First-principles data

When double perovskite Ba₂YSbO₆ is calculated with DFT-HSE06, the HSE06 bulk modulus is 143.8 GPa, the HSE06 shear modulus G is 85 GPa and the E (HSE06) is 214 GPa. When BaZrN₂ (space group P4/nmm) is calculated with DFT-HSE06, the HSE06 bulk modulus is 108.8 GPa, the HSE06 shear modulus G is 44 GPa and the E (HSE06) is 117 GPa. When Cu₂CdSiTe₂S₂ (space group C2) is calculated with HSE06+D3, the HSE06 bulk modulus is 70 GPa, the HSE06 shear modulus G is 26 GPa, the E (HSE06) is 70 GPa, the mean sound speed is 2.46 km/s and the G_min is 14.7 GPa. We ran DFT-HSE06 on MgAl2SiN4 (space group Pmn21) and found that its HSE06 bulk modulus is 201 GPa, its HSE06 shear modulus G is 122.3 GPa and its E (HSE06) is 305 GPa.